DFT results

monoclinic Ga<sub>2</sub>SeS (C2/m), sheet, 1-layer; r²SCAN+rVV10; electron effective mass m* 0.20 m0
cubic Ti<sub>3</sub>SiC<sub>4</sub> (P-43m); PBEsol; electron effective mass m* 0.76 m0
LiBiHfTiO6 (R3); LAK; electron effective mass m* 0.90 m0
SnSi3O8 (C2); r2SCAN; electron effective mass m* 0.72 m0
trigonal MgCdZnO<sub>3</sub> (P3m1); PBE; electron effective mass m* 0.19 m0
cubic CsRbScTlCl<sub>6</sub> (F-43m); PBE; electron effective mass m* 1.66 m0
rhombohedral NaLiTa<sub>2</sub>O<sub>6</sub> (R3); PBE (remark: doubtful); electron effective mass m* 2.62 m0
monoclinic MoWS<sub>4</sub> (Cm); PBE+D3(BJ) (remark: doubtful); electron effective mass m* 0.70 m0
orthorhombic CdAlInO<sub>4</sub> (Imma); LDA; electron effective mass m* 0.23 m0
KRb2Au3Sb2 (R-3m, rhombohedral); PBE (remark: doubtful); electron effective mass m* 0.39 m0
BaSrHfPbO6 (Pmmm); PBEsol (remark: doubtful); electron effective mass m* 0.28 m0
rhombohedral Al<sub>2</sub>PAs (R3m); WC; electron effective mass m* 0.30 m0